Q: What does r²SCAN give for CrFe2Rh2 (C2/c)?
A: The plasma frequency ω_p is 3.23 eV, the Fermi velocity v_F (rms) is 2.92 ×10⁵ m/s, the product of electrical resistivity ρ and carrier mean free path λ is 16.2 ×10⁻¹⁶ Ω m², the minimum plasma frequency is 2.98 eV, the max. plasma freq. is 3.56 eV and the electrical resistivity times electron mean free path (ρ·λ) for transport along the best axis is 13.7 ×10⁻¹⁶ Ω m².

Q: What does r²SCAN give for CuMg5Rh4 (P4/mmm)?
A: The plasma frequency ω_p is 5.64 eV, the Fermi velocity v_F (rms) is 6.80 ×10⁵ m/s, the product of electrical resistivity ρ and carrier mean free path λ is 11.0 ×10⁻¹⁶ Ω m², the minimum plasma frequency is 5.50 eV, the max. plasma freq. is 5.71 eV and the electrical resistivity times electron mean free path (ρ·λ) for transport along the best axis is 10.1 ×10⁻¹⁶ Ω m².

Task: estimate the r²SCAN result for Y2Al3 (Fdd2).
Answer: plasma frequency ω_p 2.67 eV, Fermi velocity v_F (rms) 2.93 ×10⁵ m/s, product of electrical resistivity ρ and carrier mean free path λ 21.9 ×10⁻¹⁶ Ω m², minimum plasma frequency 1.99 eV, max. plasma freq. 3.06 eV and electrical resistivity times electron mean free path (ρ·λ) for transport along the best axis 17.4 ×10⁻¹⁶ Ω m²

Q: What does r²SCAN give for Ba5In2Sb (I4/mcm)?
A: The plasma frequency ω_p is 1.74 eV, the Fermi velocity v_F (rms) is 3.13 ×10⁵ m/s, the product of electrical resistivity ρ and carrier mean free path λ is 54.2 ×10⁻¹⁶ Ω m², the minimum plasma frequency is 1.11 eV, the max. plasma freq. is 1.98 eV and the electrical resistivity times electron mean free path (ρ·λ) for transport along the best axis is 42.3 ×10⁻¹⁶ Ω m².

Q: What does r²SCAN give for CeScSi (I4/mmm)?
A: The plasma frequency ω_p is 1.89 eV, the Fermi velocity v_F (rms) is 1.83 ×10⁵ m/s, the product of electrical resistivity ρ and carrier mean free path λ is 29.6 ×10⁻¹⁶ Ω m², the minimum plasma frequency is 1.32 eV, the max. plasma freq. is 2.12 eV and the electrical resistivity times electron mean free path (ρ·λ) for transport along the best axis is 24.6 ×10⁻¹⁶ Ω m².

Task: estimate the r²SCAN result for Cu6Ga5Sc3 (Immm).
Answer: plasma frequency ω_p 4.22 eV, Fermi velocity v_F (rms) 4.69 ×10⁵ m/s, product of electrical resistivity ρ and carrier mean free path λ 14.0 ×10⁻¹⁶ Ω m², minimum plasma frequency 3.23 eV, max. plasma freq. 4.67 eV and electrical resistivity times electron mean free path (ρ·λ) for transport along the best axis 11.5 ×10⁻¹⁶ Ω m²

Q: What does r²SCAN give for Cr2Te3 (P-31c)?
A: The plasma frequency ω_p is 1.69 eV, the Fermi velocity v_F (rms) is 3.41 ×10⁵ m/s, the product of electrical resistivity ρ and carrier mean free path λ is 66.6 ×10⁻¹⁶ Ω m², the minimum plasma frequency is 1.54 eV, the max. plasma freq. is 1.95 eV and the electrical resistivity times electron mean free path (ρ·λ) for transport along the best axis is 54.8 ×10⁻¹⁶ Ω m².

Q: What does r²SCAN+rVV10 give for B2 TeTh?
A: The plasma frequency ω_p is 4.36 eV, the Fermi velocity v_F (rms) is 7.04 ×10⁵ m/s and the product of electrical resistivity ρ and carrier mean free path λ is 18.9 ×10⁻¹⁶ Ω m².

Task: estimate the r²SCAN result for Ag2AuMg4Pd (R-3m).
Answer: plasma frequency ω_p 7.16 eV, Fermi velocity v_F (rms) 11.0 ×10⁵ m/s, product of electrical resistivity ρ and carrier mean free path λ 11.1 ×10⁻¹⁶ Ω m², minimum plasma frequency 6.27 eV, max. plasma freq. 7.57 eV and electrical resistivity times electron mean free path (ρ·λ) for transport along the best axis 10.2 ×10⁻¹⁶ Ω m²

Q: What does r²SCAN give for Al2NiZr (Cmcm)?
A: The plasma frequency ω_p is 3.42 eV, the Fermi velocity v_F (rms) is 4.42 ×10⁵ m/s, the product of electrical resistivity ρ and carrier mean free path λ is 19.6 ×10⁻¹⁶ Ω m², the minimum plasma frequency is 3.19 eV, the max. plasma freq. is 3.80 eV and the electrical resistivity times electron mean free path (ρ·λ) for transport along the best axis is 16.3 ×10⁻¹⁶ Ω m².

Task: estimate the r²SCAN result for GaPd2Pt6 (P4_2/mnm).
Answer: plasma frequency ω_p 4.64 eV, Fermi velocity v_F (rms) 3.51 ×10⁵ m/s, product of electrical resistivity ρ and carrier mean free path λ 9.34 ×10⁻¹⁶ Ω m², minimum plasma frequency 4.54 eV, max. plasma freq. 4.69 eV and electrical resistivity times electron mean free path (ρ·λ) for transport along the best axis 8.97 ×10⁻¹⁶ Ω m²

Task: estimate the r²SCAN result for Ni5Ti4V3 (Amm2).
Answer: plasma frequency ω_p 1.84 eV, Fermi velocity v_F (rms) 1.31 ×10⁵ m/s, product of electrical resistivity ρ and carrier mean free path λ 20.8 ×10⁻¹⁶ Ω m², minimum plasma frequency 1.42 eV, max. plasma freq. 2.12 eV and electrical resistivity times electron mean free path (ρ·λ) for transport along the best axis 15.5 ×10⁻¹⁶ Ω m²